Calculated properties

α-cristobalite SiO2(101) with 4.9 single silanols per nm², reaction O-InMe2* + H2O2 → O-InMe(OMe)* + H2O (oxidant's insertion; following O-H* + InMe3 → O-InMe2* + CH4; the grafted In is bonded to one O and one OH of the surface), 1.63 nm² cell | transition-state theory on r2SCAN+rVV10 (remark: not checked against measurements; a higher saddle may lie on the way; other bonds change too) | log10 of the barrier-crossing rate in s⁻¹ per vacant site from the gas phase at 100 °C and 1 Torr: 0.3 | log10 of the barrier-crossing rate in s⁻¹ per vacant site from the gas phase at 200 °C and 1 Torr: 0.5 | log10 of the barrier-crossing rate in s⁻¹ per vacant site from the gas phase at 300 °C and 1 Torr: 0.7 | log10 of the barrier-crossing rate in s⁻¹ per vacant site from the gas phase at 400 °C and 1 Torr: 0.9 | log10 surface reaction rate constant (s⁻¹, from the adsorbed state, 100 °C): 0.5 | log10 surface reaction rate constant (s⁻¹, from the adsorbed state, 200 °C): 3.3
V in Im3̄m, interstitial B (Bᵢ) diffusion | r2SCAN + harmonic transition-state theory (remark: this method missed its lab check on diffusivities; run without spin, though r2SCAN would give the crystal moments) | log₁₀[D(100 °C)/(m² s⁻¹)]: -13.4 | log₁₀[D(400 °C)/(m² s⁻¹)]: -10.1 | log₁₀[D(800 °C)/(m² s⁻¹)]: -8.6 | diffusion activation energy Q (from the slope of the Arrhenius plot at 400 °C): 0.55 eV | log10 of the diffusion pre-exponential factor D0 (m²/s) at 400 °C: -6.0
gaseous Co(tmeda)(CH3)Cl, tmeda: tetramethylethylenediamine | ωB97X-D3(BJ) | μ: 7.97 D
amorphous In-Ga oxide (In:Ga = 2:1), In atom (bonded to 5 O at 2.06 to 2.24 Å), defect-free, quenched sample 7 | r2SCAN with semicore states (remark: such values missed their lab check, which had only other elements; a learned potential made the glass) | quadrupole coupling constant C_Q of ¹¹⁵In: 254 MHz
parallel bilayer MoGe₂N₄, stacking halfway between AbBcBbA BcCaCcB and AbBcBbA CaAbAaC (sites lettered from the bottom, anions in capitals), stacking notation starts at the bottom, capitals mark anions | optB86b-vdW (remark: not checked against measurements) | stacking energy relative to AbBcBbA BcCaCcB: 15.03 meV per unit cell | van der Waals gap (distance between facing atomic planes): 2.962 Å
hexagonal ZnO (P63mc) with V substituting for 6.25% of the Zn atoms (2.6×10²¹ cm⁻³), neutral dopants in a periodic supercell, undoped r2SCAN lattice parameters, without SOC | r²SCAN (remark: the same calculation in HSE06 missed its lab check) | computed host band gap change from the same number of free electrons alone (jellium countercharge, no dopant atoms): -0.057 eV | blue shift of the absorption edge of the undoped host at the same electron concentration in jellium: 1.958 eV | conductivity effective mass of the undoped host with an equal electron concentration in jellium: 0.583 m₀ | Drude plasma frequency of the pristine host with the same electron concentration and a uniform compensating background: 2.50 eV
bare (0001)-oriented cobalt surface, C atom (bonded to H, 2 C and Ru; C-C 1.50 to 1.54 Å, C-Ru 2.15 Å; one of 2 alike) of intact adsorbed (benzene)(1,3-cyclohexadiene)ruthenium, surface coverage 1.19 nm⁻² | r2SCAN on r2SCAN+rVV10 geometries (remark: partly dissociated, with a bond stretched by over 18%) | C Bader charge (ground state): -0.12 e | atoms-in-molecules (AIM) charge on C with the core vacancy present and its charge counted: -1.01 e | adsorbate Bader electron gain in the core-hole state (overstates charge transfer): 0.78
gas-phase ion-pair formation e⁻ + NiCl2(NHMe2) → NiCl2⁻ + HNMe2⁺ + e⁻ | CCSD(T)//ωB97X-D3(BJ) (remark: not checked against measurements) | 0 K thermochemical limit for the reaction: 6.82 eV
F-covered AlN(0001) (3 F per 4 topmost Al), F atom (bonded to Al of the surface) of reacted CF2 (split into C (on Al and N) and 2 × F (on Al)), surface coverage 1.00 nm⁻² | PBEsol ΔSCF on r2SCAN+rVV10 geometries (remark: not checked against measurements; the slab has an unscreened polarization field; other products may be lower) | F 1s binding energy shift relative to F bonded to C in gas-phase CF₂: -4.92 eV
gaseous TiCl3Br, name: bromotrichlorotitanium | binary-encounter-Bethe (BEB) theory on G0W0 levels//ωB97X-D3(BJ) (remark: not checked against measurements) | total electron ionization (EI) cross-section maximum: 17.3 Å² | electron energy at which the ionization cross section peaks: 68 eV
reaction Al(C2H5)2(hfac)* → Al(C2H5)2* + hfac* on Al/Cu-terminated θ-CuAl2(101), hfac: hexafluoroacetylacetonate | RPBE//rev-vdW-DF2 (remark: this method puts whole depositions too far uphill; the surface itself rearranges) | ΔE of reaction with adsorbates at infinite separation: 0.71 eV
HF-induced Al–O bond scission in Al(OH)₂(H₂O)-OSi(OH)₃ (a cluster representing aluminum silicate) in water, 3 additional explicit H₂O, etchant at 1 mol L⁻¹, path starting with binding of the new group at the metal center | DLPNO-CCSD(T)/CBS//B3LYP-D4 plus ωB97M-V/SMD solvation (remark: this method missed its lab check; the change with temperature is unreliable; the metal has fewer neighbors than in many solids, so may react far more easily than its film; the metal may hold too few waters; ωB97M-V's barriers on metals are below measured ones; forms with a further bridge, which can be much lower, were left out) | log10 k (Eyring, per bond, k in s⁻¹, 80 °C, 1 M etchant): 5.5
gas-phase dissociative attachment Mo(CO)(NH₃) + e⁻ → CO + Mo(NH₃)⁻, with Mo(NH₃)⁻ held together only loosely | r2SCAN-D4//ωB97X-D3(BJ) (remark: not checked against measurements) | 0 K thermochemical limit for the reaction: 1.27 eV
amorphous InGaZnO₄ with a surface OH density of 6.9 nm⁻², O atom (in ClHInO; bonded to H and In, and to Ga of the surface; donating an H bond to O) of the adsorbed product of the step O-InCl2* + H2O → O-InCl(OH)* + HCl (earlier: InCl3 monomer binds at O-H and loses Cl as HCl), surface coverage 0.86 nm⁻² | PBEsol ΔSCF on r2SCAN+rVV10 geometries (remark: its lab check passed, but had no case like this; one small patch, and a learned potential made the glass; the surface is metastable, as it has a lower form; the product may have lower forms) | BE(O 1s) relative to E_vac of the surface prior to adsorption (single-line experimental calibration): 535.82 eV | O 1s chemical shift referenced to the substrate's own O 1s line: 1.18 eV
monoclinic ZrO2 in P21/c, Se on O's site, charge +3, spin 1/2, on the O site with 3 Zr at a mean 2.09 Å, about C1 symmetry, nucleus: O with 3 Zr at 2.07 to 2.18 Å, 2.49 Å from the atom with the most spin | r2SCAN on HSE06 geometries (remark: this charge is never the stable one; in a test radical the isotropic part was over 25% off the all-electron value) | isotropic hyperfine parameter a for ¹⁷O: -36.1 MHz | electron–nuclear dipolar coupling constant T for ¹⁷O (A∥ = A_iso + 2T): -22.0 MHz
the aqueous oxidation of the Si-Ge bond of SiH2(GeH3)-GeH3 (a cluster model of SiGe) by H2O2, no further explicit waters, etchant at 1 mol/L, one-step oxidation | LC-ωPBE-D3(BJ)/SMD//B3LYP-D4 (remark: this method missed its lab check; the change with temperature is unreliable; ωB97M-V's barriers for Ge and SiGe are far above those from measured etch rates) | log10 k (Eyring, per bond, k in s⁻¹, 80 °C, 1 M etchant): -14.9
a shorted capacitor of wurtzite ZnO (0001) between RhAl(110) electrodes, 8 cation planes thick, CsCl-type RhAl strained to fit the film, abrupt single-domain model, planes counted from the interface that the polarization points away from | r2SCAN+rVV10 (remark: not checked against measurements; the electrode is strained by up to 6.0%) | PDOS of cation plane 1 at the Fermi level: 0.026 per eV per cation | PDOS of cation plane 2 at the Fermi level: 0.0048 per eV per cation | PDOS of cation plane 3 at the Fermi level: 0.0020 per eV per cation | PDOS of cation plane 4 at the Fermi level: 0.0010 per eV per cation | PDOS of cation plane 5 at the Fermi level: 0.00054 per eV per cation | PDOS of cation plane 6 at the Fermi level: 0.00077 per eV per cation
HfO2/SiO2 on Si0.5Ge0.5(001) strained to Si, O atom (bonded to 2 Si at 1.65 to 1.66 Å with an angle of 142°; 2.1 Å from the defect's centre; 0.1 Å into the Si0.5Ge0.5 from the Si0.5Ge0.5/SiO2 interface at the channel's upper face) at a Si dangling bond (backed by one Ge, one O and one Si) with added F (charge 0; 0.2 Å into the Si0.5Ge0.5 from the Si0.5Ge0.5/SiO2 interface at the channel's upper face) in a stack | r2SCAN ΔSCF on HSE06 geometries (remark: atoms' shifts narrowly missed their lab check; one small model of the interface; the alloy is an ordered stand-in; includes this model's interface dipole) | EB(O 1s) − mean EB(O 1s, interior of defect-free a-SiO₂ on the upper channel face): -0.84 eV
Mg-doped Σ9 (221)[11̄0] symmetric tilt grain boundary in fcc Ir, dopant on Ir site, 4.51 dopant atoms/nm² | r²SCAN | smallest distance between an magnesium atom and any iridium atom: 2.64 Å | minimum Mg-Mg distance: 2.72 Å | Q_Bader of solute Mg: 1.63 e | normal expansion relative to the clean grain boundary: 0.01 Å
GaN, Ca–Be defect pair (Ca_{Ga}–Beᵢ), charge +1, C1 but nearly Cs symmetry, local vibrational mode: the highest of 9 found about its light atoms, mainly a stretch of N-Be | RPBE at r2SCAN's lattice (remark: further local modes may be missing) | ω_harm: 985 cm^-1
supported Re_6 cluster on bare NiAl(110), lowest-energy isomer identified, without surface reaction | r2SCAN+rVV10 (remark: this method missed its lab check) | island binding energy per atom with respect to well-separated adatoms (> 0 if bound): 1.81 eV | formation energy per atom relative to the bulk metal: 2.04 eV | per-atom atomization energy of the supported cluster, to free atoms and the bare surface: 5.92 eV | energy cost of dividing into two surface-bound clusters with 4 and 2 atoms: 2.74 eV | energy cost of dividing into two surface-bound clusters with 3 and 3 atoms: 3.75 eV
bare (110)-oriented molybdenum surface, surface Mo atom (bonded to 10 Mo, and to Cl of the adsorbate; level with the adsorbate-free surface's top heavy atom; one of 3 alike) beside intact adsorbed WOCl4, surface coverage 0.89 nm⁻² | r2SCAN on r2SCAN+rVV10 geometries (remark: partly dissociated, with a bond stretched by over 18%; at best metastable, as a reacted form is lower) | Mo Bader charge (ground state): 0.12 e | atoms-in-molecules (AIM) charge on Mo with the core vacancy present and its charge counted: -0.31 e
zircon-type HfSiO₄, Hf-site Co, charge -3, spin 1, about C2v symmetry, nucleus: Co with 6 O at 2.15 to 2.28 Å, part of the defect and with the most spin | HSE06 (remark: transition-metal guests' couplings missed their lab check; the orbital term is left out, and may be large) | A_iso(⁵⁹Co): -198 MHz | b(⁵⁹Co) (defined by A∥ = a + 2b): 17.1 MHz
c-In₂O₃, Al–W defect pair (Al_{In}–W_{In}), charge +3, on the In site with 6 O at 2.13 to 2.23 Å, atom: Al with 5 O at 1.82 to 2.00 Å, part of the defect | r²SCAN | net Bader charge on Al in the ground state: 2.50 e
initially bare NbN(100), after adsorbing 7.7 H per nm², removal of one surface atom as NH3(g), 0.78 nm² cell | r2SCAN+rVV10 (remark: not checked against measurements; a rebuilt layer, which a real surface needn't reach; an upper bound) | ΔE_removal at the most favorable site found, with any ligands drawn from the surface: 1.46 eV
cubic Y₂O₃, O-site Cl, q = -1, S = 1, approximate C1 symmetry | PBEsol on HSE06 geometries | sum of Cl atomic spin populations: 0.02 electrons | sum of O atomic spin populations: 0.70 electrons | sum of Y atomic spin populations: 1.29 electrons
monoclinic HfO2 in P21/c, Nb on Hf's site next to a vacancy of O, charge -3, spin 1, on the O site with 3 Hf at a mean 2.08 Å, about C1 symmetry, nucleus: Nb with 4 O at 2.10 to 2.24 Å and 1 Hf at 2.78 Å, part of the defect and with the most spin | PBEsol on HSE06 geometries (remark: transition-metal guests' couplings missed their lab check; the ground state is unsure; much of the isotropic part may be the PAW potential's error; the PAW potential put a test molecule's isotropic part far off; the orbital term is left out, and may be large) | ⁹³Nb Fermi contact hyperfine coupling a_iso: 15.2 MHz
RuCp2 adsorbed on zinc-blende ZnS(110), with one H2S for each top Zn, a third of them split into SH and H, associative (non-dissociative) adsorption at 0.82 nm⁻² | RPBE-D3//r2SCAN+rVV10 (remark: not checked against measurements; the surface is metastable, as it has a lower form) | adsorption energy, defined as E(adsorbate/surface) − E(surface) − E(free adsorbate): -0.70 eV
clean Ge(100)-p(2×2) with buckled dimers, band of the skeletal bend at Ge bonded to three Ge and N (one mode per cell) at the reacting site after the step Hf(NEtMe)4 → Hf(NEtMe)3* + NEtMe*, lateral cell size 1.3 nm² | rev-vdW-DF2 (remark: not checked against measurements; the product may have lower forms) | IR intensity per cell with the field normal to the surface: 0.3 km/mol
RuCp2 adsorbed on Ru(10-15) precovered with 8.9 NH per nm², simulation cell of 1.69 nm² in the surface plane | rev-vdW-DF2 | longest intra-adsorbate Ru-C bond length: 2.19 Å | maximum C–C bond distance in the adsorbate: 1.44 Å
bare (111)-oriented platinum surface, ordered monolayer of the phosphonic acid C11H25O4P (R-PO(OH)2 → RPO3H* + ½ H2, R = 11-hydroxyundecyl), 4.28 molecules/nm², 2 per cell | optB88-vdW on rev-vdW-DF2 geometries (remark: this kind of calculation missed its lab check; such changes were mostly too negative; noisy by about 0.05 eV) | work function shift ΔΦ on coating: -0.75 eV
Al₃Ir in P6₃/mmc, isolated 1.2 nm thick (101̄0) slab, 10 atomic planes thick, aluminum outermost on each side | RPBE on rescaled r2SCAN geometries (remark: this method missed its lab check on elements' work functions; partly reconstructed from the ideal cut) | Φ: 4.08 eV